At the derived from perturbation theory for the dielectric response (r2SCAN) level, monoclinic Ag2S3SnTeZn (Cm) shows a largest principal refractive index of 2.86 and a mean Born charge of Sn of 3.12 e.
At the derived from perturbation theory for the dielectric response (r2SCAN) level, WSeS (P31m) shows a largest principal refractive index of 4.10 and a mean Born charge of W of 2.13 e.